| Formula | Case | Theory | Remark | net number of Ir atoms deposited per unit area per cycle at 100 °C [atoms/nm²] |
|---|---|---|---|---|
| Ir-on-Ir(100) thermal ALD with the Ir(C2H4)2(acac) half-cycle followed by the Si2H6 half-cycle | doses: 10 Pa for 2 s then 100 Pa for 10 s, with 5 s purges, acac: acetylacetonate | a mean-field microkinetic model on r2SCAN+rVV10//rev-vdW-DF2 (worse than guessing on published processes) | this model missed its lab check; the precursor already loosens a ligand as it lands; the model has no sink for the precursor's carbon, so any that stays limits growth; no growth of Ir, with solid SiO2 favoured; that may be false, as this functional puts deposition too far uphill | 0.00 |